First-principles data

crystal  symmetry  system  functional  remark  result  expt.
TiAu4  Pnma  -  DFT-r2SCAN  -  mass density 16.34 g cm⁻³; total DOS at the Fermi energy 0.409 per eV per atom  -
Fe2O3  P4122  -  r2SCAN+U  -  B_0 173 GPa  Fe2O3 (R-3c): bulk modulus 206.6 GPa (adiabatic)
HfInZnN3  P63mc  -  DFT-r2SCAN  -  calculated bandgap energy 1.39 eV  -
NiRh2O4  Fd-3m  -  DFT-HSE06  -  formation energy from the elements -1.06 eV per atom  -
Cu2AgAsS4(102) surface  I-4  -  DFT-r2SCAN  may be polar  surface energy σ 0.32 J/m^2  -
ZrCaSe3  P21/m  -  DFT-r2SCAN  -  mass density 4.42 g cm⁻³; ΔE vs. competing phases 28 meV atom⁻¹; energy of cohesion 4.92 eV per atom  -
Sn3As2  R-3m  spin-paired calculation  r2SCAN+rVV10  -  formation energy from the elements -0.06 eV per atom  -
Fe10CaO16  C2221  -  r2SCAN+U  -  B_0 172 GPa  -
CoPr3O6  Cmc21  double counting: following, kelvin: 600  PBEsol+DMFT at 600 K  4f levels left out  relative spectral weight of the magnetic ions at the poorer edge of that gap 80 %  -
Co2SnGe  P-6m2  -  DFT-r2SCAN  -  mass density 8.53 g cm⁻³; ΔE vs. competing phases 176 meV atom⁻¹; energy of cohesion 4.02 eV per atom; total DOS at the Fermi energy 0.59 per eV per atom  -
B2 ScPt  Pm-3m  -  DFT-r2SCAN  -  modulus of rigidity 43.1 GPa; tensile modulus 118 GPa  -
La3BaAs3S  P42/mcm  -  DFT-r2SCAN  -  mass density 5.51 g cm⁻³; ΔE vs. competing phases 32 meV atom⁻¹; energy of cohesion 5.13 eV per atom  -
CrTiGe  P-62m  -  DFT-r2SCAN  -  B_0 119 GPa  -
Zn3Co2  P4132  -  DFT-r2SCAN  -  volume 12.4 A^3/atom  -
ordered Sn0.75Si0.25  P-1  -  DFT-r2SCAN  -  mass density 5.14 g cm⁻³; ΔE vs. competing phases 60 meV atom⁻¹; total DOS at the Fermi energy 0.05 per eV per atom  -
CuFeYGe2(012) surface  P21/m  -  DFT-PBEsol  -  surface energy σ 1.47 J/m^2  -
MgHBO2  C2  -  r2SCAN+rVV10  -  volume 14.8 A^3/atom  -
AlMn2Ti4  R-3m  -  DFT-r2SCAN  the magnetic order is undecided  net magnetization 0.00 μB per atom  -
TcGaLaBaO6  R3  -  DFT-HSE06  -  maximum local magnetic moment 1.66 μ_B; magnetic polarization J 0.14 T; magnetic energy difference ΔE = E_other − E_FM (lowest-energy other order) -118 meV per magnetic atom  -
AlFe3(111) surface  Pm-3n  -  DFT-r2SCAN  -  surface energy σ 2.15 J/m^2  -
Fe2Zn3Ba4Si3O16  P1  -  DFT-HSE06  -  volume 15.0 A^3/atom  -
Mo2Hf2N  P4/mmm  -  DFT-r2SCAN  -  volume 15.4 A^3/atom  -
orthorhombic perovskite ZrSrO3(101) surface  Pnma  -  DFT-r2SCAN  -  surface energy σ 1.26 J/m^2  -
Th3Zr2Sb2S  P4/mmm  -  DFT-r2SCAN  -  volume 26.6 A^3/atom  -
Ta2SbO7  P1  -  r2SCAN+rVV10  -  calculated bandgap energy 1.84 eV  -
V2Pd5Cu  P4/mmm  -  DFT-r2SCAN  -  volume 14.2 A^3/atom  -
TaSiO4  P321  -  DFT-r2SCAN  -  mass density 5.38 g cm⁻³; ΔE vs. competing phases 66 meV atom⁻¹; energy of cohesion 6.90 eV per atom  -
MnInO5As  C2/c  -  r2SCAN+U+rVV10  -  net magnetization 0.00 μB per atom  -
V4SiC3  P63/mmc  -  DFT-r2SCAN  -  net magnetization 0.00 μB per atom  -
IrLi4O4  P2/c  -  DFT-r2SCAN  -  calculated bandgap energy 0.05 eV  -
Pd6NiCa  Fm-3m  -  DFT-r2SCAN  -  modulus of rigidity 44 GPa; tensile modulus 119 GPa  -
AlGe5  Cmcm  -  DFT-r2SCAN  -  net magnetization 0.00 μB per atom  -